Sc3Ni2Ag [P4/mmm] (on the lattice of Sc3Pd2Ag) was studied in mBEEF, where its density of states within about 0.2 eV of the Fermi energy equals 0.746 states/eV per atom.
Within DFT (r2SCAN), Ir3Si2 [No. 164] (+1% (0001) biaxial strain) is found to have a density of states within about 0.2 eV of the Fermi energy of 0.194 states/eV per atom, an E_strained − E_unstrained of 3.090 meV per atom and a mean biaxial stress (tension positive) of 3.517 GPa.
Co2Fe3 [No. 139] was studied in DFT (PBEsol) (remark: doubtful), where its density of states within about 0.2 eV of the Fermi energy equals 0.865 states/eV per atom.
ZrPdGe [P63mc] was studied in DFT (PBEsol), where its density of states within about 0.2 eV of the Fermi energy equals 0.289 states/eV per atom, its Voigt–Reuss–Hill shear modulus equals 67.00 GPa, its modulus of elasticity (Hill average) equals 174.9 GPa, its energy relative to the Pnma phase equals 97.16 meV per atom, its VRH Poisson's ratio equals 0.305 and its longitudinal sound speed in the polycrystalline material equals 5.254 km s⁻¹.
SiGe7 [Cm] was studied in DFT (PBEsol), where its density of states within about 0.2 eV of the Fermi energy equals 0.029 states/eV per atom.
FeCoAs [No. 129] was studied in SCAN, where its density of states within about 0.2 eV of the Fermi energy equals 0.882 states/eV per atom, its spin polarization ratio near the Fermi energy equals -43.47 % and its maximum local spin moment equals 2.649 Bohr magnetons.
TaMoS2Se2 [No. 187] (+0.8% (0001) biaxial strain) was studied in r2SCAN+rVV10, where its density of states within about 0.2 eV of the Fermi energy equals 0.454 states/eV per atom.
Within DFT (r2SCAN), BiSnCu2In [No. 12] (with the lattice vectors of InAu2SnBi) is found to have a density of states within about 0.2 eV of the Fermi energy of 0.394 states/eV per atom.